{"compound": "SiTe", "space_group": "Cmc21", "method": "rev-vdW-DF2", "volume [Å³ per atom]": 28.4}
{"compound": "Al2PtRh", "space_group": "I-4m2", "method": "DFT (LDA)", "remark": "doubtful: it includes the strain energy of another functional's geometry", "formation energy [eV per atom]": -0.87}
{"compound": "ordered Sc0.4In0.2Al0.4N", "space_group": "R-3m", "method": "hybrid DFT (HSE06)", "theoretical band gap [eV]": 1.98}
{"compound": "AlGa6P3Sb4", "space_group": "R3m", "method": "DFT (r2SCAN)", "density [g/cm³]": 4.838, "mean distance to the nearest neighbour [Å]": 2.484, "lattice constant a [Å]": 4.140, "lattice constant c [Å]": 71.13, "mean distance from the Sb site to its 4 nearest neighbours [Å]": 2.601}